amorphous Hf₀.₅Zr₀.₅O₂ film on amorphous SiO₂, O atom (bonded to 1 Zr at 1.90 Å and 1 Hf at 1.96 Å with an angle of 155°; 3.6 Å from the defect's centre; 1.3 Å into the amorphous Hf0.5Zr0.5O2 from the interface) at an O vacancy (charge 0; 2.7 Å into the amorphous Hf0.5Zr0.5O2 from the interface) in a stack
functional: HSE06 ΔSCF
remark: atoms' shifts narrowly missed their lab check; one small model of the interface
O 1s core-level shift relative to the same atom in the defect-free structure: 0.22 eV

single S atom inserted into amorphous Ti₃₅Si₂₂N₄₃, in one cell, at the highest saddle of the easiest endless path, with nearby atoms Ti 2.26, Ti 2.28, Ti 2.33, Ti 2.33, N 2.38, Ti 2.38 Å away, without zero-point energy
functional: PBEsol on rescaled r2SCAN geometries
remark: not checked against measurements; for H in metallic glasses such barriers are mostly above the measured ones; a learned potential made the glass
per-atom activation energy of the permeation coefficient with spin-triplet S₂ gas as the reference: 1.87 eV